Calculated properties

crystal	space group	case	measured	method	remark	result
TiGaSi	Cmcm	-2.4% biaxial strain in the (001) plane	-	r2SCAN meta-GGA	-	lattice parameter along the a axis 3.558 Å; b-axis length 13.27 Å; lattice constant c 3.669 Å; crystallographic density D_x 5.587 g/cm³; mean distance to the closest neighbouring atom 2.539 Å; minimum distance from Ga to its nearest neighbors 2.558 Å
NbMo2Se2Te4	P3m1	3 GPa	-	r2SCAN+rVV10	-	lattice parameter along the a axis 3.471 Å; lattice constant c 20.30 Å; crystallographic density D_x 7.475 g/cm³; mean distance to the closest neighbouring atom 2.663 Å; minimum distance from Mo to its nearest neighbors 2.694 Å; maximum first-shell Mo–neighbour separation r_max 2.704 Å
β-BeO	-	-1% strain applied along the [001] axis	unstrained BeO (rutile, P42/mnm): density 2.69 g/cm³ (high-temperature form, above about 2050 C); unstrained BeO (β, P42/mnm): a = 4.75, c = 2.74 Å	r2SCAN meta-GGA	-	lattice parameter along the a axis 4.623 Å; lattice constant c 2.659 Å; crystallographic density D_x 2.924 g/cm³; mean distance to the closest neighbouring atom 1.608 Å; minimum distance from Be to its nearest neighbors 1.608 Å; maximum first-shell Be–neighbour separation r_max 1.673 Å
ordered Mg0.5Cd0.5S	P-4m2	(001)-plane biaxial strain: -2.4%	-	r2SCAN meta-GGA	-	lattice parameter along the a axis 3.988 Å; lattice constant c 5.936 Å; crystallographic density D_x 3.532 g/cm³; mean distance to the closest neighbouring atom 2.462 Å; minimum distance from Mg to its nearest neighbors 2.438 Å; maximum first-shell Mg–neighbour separation r_max 2.438 Å
ScTiZr6Cu4 intermetallic	I4mm	(001)-plane biaxial strain: +1.2%	-	r2SCAN meta-GGA	-	lattice parameter along the a axis 4.537 Å; lattice constant c 22.05 Å; crystallographic density D_x 6.545 g/cm³; mean distance to the closest neighbouring atom 2.820 Å; minimum distance from Sc to its nearest neighbors 2.717 Å; maximum first-shell Sc–neighbour separation r_max 2.717 Å
Pd5Sn intermetallic	C2/m	-	-	r2SCAN meta-GGA	-	lattice parameter along the a axis 4.843 Å; b-axis length 8.485 Å; lattice constant c 4.806 Å; crystallographic density D_x 11.55 g/cm³; mean distance to the closest neighbouring atom 2.787 Å; conventional unit-cell parameter β 108.6 deg
Ca2VAsO7	Cm	-	-	r2SCAN meta-GGA	-	lattice parameter along the a axis 7.160 Å; b-axis length 9.283 Å; lattice constant c 4.926 Å; crystallographic density D_x 3.297 g/cm³; mean distance to the closest neighbouring atom 1.802 Å; conventional unit-cell parameter β 102.0 deg
rutile SnO2	-	+1.2% strain applied along the [001] axis	unstrained SnO2 (cassiterite, P42/mnm): density 7 g/cm³ (synthetic); unstrained SnO2 (rutile, P42/mnm): a = 4.737, c = 3.186 Å (low temperature)	r2SCAN meta-GGA	-	lattice parameter along the a axis 4.746 Å; lattice constant c 3.246 Å; crystallographic density D_x 6.845 g/cm³; mean distance to the closest neighbouring atom 2.056 Å; minimum distance from O to its nearest neighbors 2.056 Å; maximum first-shell O–neighbour separation r_max 2.080 Å
dolomite (CaMgC2O6)	-	+1% strain applied along the [0001] axis	unstrained CaMgC2O6 (dolomite, R-3): a = 4.808, c = 16.01 Å, density 2.87 g/cm³	r2SCAN meta-GGA	-	lattice parameter along the a axis 4.807 Å; lattice constant c 16.06 Å; crystallographic density D_x 2.859 g/cm³; mean distance to the closest neighbouring atom 1.479 Å; minimum distance from O to its nearest neighbors 1.290 Å; maximum first-shell O–neighbour separation r_max 1.290 Å
VMo2B2 (vanadium molybdenum boride)	P4/mbm	-	-	r2SCAN meta-GGA	-	lattice parameter along the a axis 5.879 Å; lattice constant c 3.120 Å; crystallographic density D_x 8.144 g/cm³; mean distance to the closest neighbouring atom 2.159 Å
Zr3S3SeTe2	Cm	-	-	r2SCAN+D3(BJ)	-	lattice parameter along the a axis 6.392 Å; b-axis length 11.06 Å; lattice constant c 6.960 Å; crystallographic density D_x 4.925 g/cm³; mean distance to the closest neighbouring atom 2.654 Å; conventional unit-cell parameter β 105.1 deg
LaRhGa intermetallic	C2/m	-	-	r2SCAN meta-GGA	doubtful: two programs disagree under PBEsol	lattice parameter along the a axis 10.25 Å
B2NP	P-4m2	(110)-plane biaxial strain: -1.2%	-	r2SCAN meta-GGA	-	lattice parameter along the a axis 2.894 Å; lattice constant c 8.066 Å; crystallographic density D_x 3.275 g/cm³; mean distance to the closest neighbouring atom 1.740 Å; minimum distance from B to its nearest neighbors 1.665 Å; maximum first-shell B–neighbour separation r_max 1.877 Å
ZrS2 (zirconium sulfide)	P6_3mc	+1.2% strain applied along the [0001] axis	unstrained ZrS2 (P-3m1): density 3.78 g/cm³	HSE06+D3	-	lattice parameter along the a axis 3.661 Å; lattice constant c 12.28 Å; crystallographic density D_x 3.620 g/cm³; mean distance to the closest neighbouring atom 2.557 Å; minimum distance from Zr to its nearest neighbors 2.556 Å; maximum first-shell Zr–neighbour separation r_max 2.557 Å
Cu2HgPbS4 (copper mercury lead sulfide)	I-42m	-	-	r2SCAN meta-GGA	-	lattice parameter along the a axis 5.628 Å; lattice constant c 11.21 Å; crystallographic density D_x 6.200 g/cm³; mean distance to the closest neighbouring atom 2.371 Å; minimum distance from S to its nearest neighbors 2.299 Å; maximum first-shell S–neighbour separation r_max 2.604 Å
In6GaAs3Sb4	Cm	at 1 GPa	-	r2SCAN meta-GGA	-	lattice parameter along the a axis 19.27 Å; b-axis length 4.432 Å; lattice constant c 10.82 Å; crystallographic density D_x 5.689 g/cm³; mean distance to the closest neighbouring atom 2.657 Å; minimum distance from As to its nearest neighbors 2.475 Å